DFT results

formula & space group & system & theory & remark & result \\
\hline
AgAuBaMg2(100) surface & I4mm, no. 107 & 8.9-Å-thick slab & PBEsol+D3(BJ) & - & electronic density of states near the Fermi level (within about 0.2 eV) 0.589 states/eV per atom \\
As2BaNbRh(100) surface & I-4m2, no. 119 & 10.2-Å-thick slab & r²SCAN & - & electronic density of states near the Fermi level (within about 0.2 eV) 0.514 states/eV per atom \\
AlRu2Ta3 & P4/mmm, no. 123 & - & r²SCAN+SOC & - & electronic density of states near the Fermi level (within about 0.2 eV) 0.590 states/eV per atom \\
Cr2MnV(110) surface & F-43m, no. 216 & 10.0-Å-thick slab & r²SCAN+rVV10 & doubtful: the run may have ended in a false, metastable or unconverged electronic or spin state & electronic density of states near the Fermi level (within about 0.2 eV) 0.654 states/eV per atom; spin polarization near EF 28.73 %; largest local magnetic moment (spin contribution) 3.652 Bohr magnetons \\
O3TiV(100) surface & P2_1/m, no. 11 & 9.1-Å-thick slab & HSE & - & electronic density of states near the Fermi level (within about 0.2 eV) 0.094 states/eV per atom; spin polarization near EF 30.18 %; largest local magnetic moment (spin contribution) 2.006 Bohr magnetons \\
Al3MgRu2 & P4/mmm, no. 123 & - & HISS & - & electronic density of states near the Fermi level (within about 0.2 eV) 0.178 states/eV per atom \\
CPRu2Y(100) surface & Cmcm, no. 63 & 7.5-Å-thick slab & r²SCAN & - & electronic density of states near the Fermi level (within about 0.2 eV) 0.661 states/eV per atom \\
Pd2YZn4(100) surface & P4_2/mnm, no. 136 & 7.3-Å-thick slab & HISS & doubtful & electronic density of states near the Fermi level (within about 0.2 eV) 0.460 states/eV per atom \\
RuRhPt2Al4 & P4mm & (110) surface, 10.9 Å film & GGA-PBEsol & - & electronic density of states near the Fermi level (within about 0.2 eV) 0.341 states/eV per atom \\
AgNi3Sn3(010) surface & Cm, no. 8 & 10.2-Å-thick slab & HISS & - & electronic density of states near the Fermi level (within about 0.2 eV) 0.394 states/eV per atom \\
Cr3Mn4(101) surface & I4/mmm, no. 139 & 8.2-Å-thick slab & HSE & - & electronic density of states near the Fermi level (within about 0.2 eV) 0.669 states/eV per atom \\
Sr2CaAu & Pnma & (001) surface, 10.7 Å film & GGA-PBEsol & - & electronic density of states near the Fermi level (within about 0.2 eV) 0.944 states/eV per atom \\
La2Ni3Si2 & C2/m, no. 12 & - & r²SCAN & - & electronic density of states near the Fermi level (within about 0.2 eV) 0.682 states/eV per atom \\
Bi2In6Ni(10-10) surface & P-62m, no. 189 & 6.9-Å-thick slab & LDA & doubtful & electronic density of states near the Fermi level (within about 0.2 eV) 0.471 states/eV per atom \\
OSc2Zr(100) surface & Cmmm, no. 65 & 7.2-Å-thick slab & r²SCAN & - & electronic density of states near the Fermi level (within about 0.2 eV) 0.926 states/eV per atom \\
MgMnPd6(100) surface & I4mm, no. 107 & 5.8-Å-thick slab & AM05 & - & electronic density of states near the Fermi level (within about 0.2 eV) 0.775 states/eV per atom; spin polarization near EF 11.72 %; largest local magnetic moment (spin contribution) 4.093 Bohr magnetons \\
Ga2Ni5Pt2(100) surface & C2/m, no. 12 & 10.5-Å-thick slab & HSE & - & electronic density of states near the Fermi level (within about 0.2 eV) 0.603 states/eV per atom \\
CaMg6Zn6(10-11) surface & P6/mmm, no. 191 & 4.2-Å-thick slab & r²SCAN+D3(BJ)-ATM & - & electronic density of states near the Fermi level (within about 0.2 eV) 0.520 states/eV per atom \\
Ni2Si3Ti(101) surface & I4/mmm, no. 139 & 11.0-Å-thick slab & AM05 & - & electronic density of states near the Fermi level (within about 0.2 eV) 0.461 states/eV per atom \\
CaLa2Mg(110) surface & P4mm, no. 99 & 10.4-Å-thick slab & BEEF-vdW & - & electronic density of states near the Fermi level (within about 0.2 eV) 1.393 states/eV per atom \\
BiIrO4(001) surface & P2_1/c, no. 14 & 11.0-Å-thick slab & r²SCAN & - & electronic density of states near the Fermi level (within about 0.2 eV) 0.555 states/eV per atom \\
Co2Pd & P-62m & (10-10) surface, 15.5 Å film & HSE & doubtful: the cells may be in different spin or electronic states, so their differences needn't come from the stated change & electronic density of states near the Fermi level (within about 0.2 eV) 0.246 states/eV per atom; spin polarization near EF -16.03 %; largest local magnetic moment (spin contribution) 2.284 Bohr magnetons \\
CaIn2Pd(001) surface & Cmcm, no. 63 & 7.7-Å-thick slab & GGA-PBEsol & doubtful & electronic density of states near the Fermi level (within about 0.2 eV) 0.626 states/eV per atom \\
NiSc3Zn2(100) surface & Cmmm, no. 65 & 11.6-Å-thick slab & GGA-PBEsol & - & electronic density of states near the Fermi level (within about 0.2 eV) 0.825 states/eV per atom \\